- M-phase (P21/c) ZrO₂ (110) film with 8 layers of metal ions and vacuum on both sides, 39 Å² surface cell, 1 × (one O swapped for 2 Cl) on each of the top and bottom faces: r2SCAN+rVV10 (remark: not checked against measurements) cation layer 1 effective coordination number (layers numbered from the surface, mean of top and bottom) 5.9, cation layer 2 effective coordination number (layers numbered from the surface, mean of top and bottom) 6.7, cation layer 3 effective coordination number (layers numbered from the surface, mean of top and bottom) 6.7, cation layer 4 effective coordination number (layers numbered from the surface, mean of top and bottom) 6.7
- M-phase (P21/c) HfO₂ (110) film with 8 layers of metal ions and vacuum on both sides, 3 HCl adsorbed on each surface per 38 Å² cell: r2SCAN+rVV10 (remark: not checked against measurements; some molecules are loosely bound and turn easily; sensitive to the arrangement of H) ECoN in cation layer 1 (numbered from the side with the higher vacuum level) 6.6, ECoN in cation layer 2 (numbered from the side with the higher vacuum level) 6.7, ECoN in cation layer 3 (numbered from the side with the higher vacuum level) 6.7, ECoN in cation layer 4 (numbered from the side with the higher vacuum level) 6.8, ECoN in cation layer 5 (numbered from the side with the higher vacuum level) 6.7, ECoN in cation layer 6 (numbered from the side with the higher vacuum level) 6.8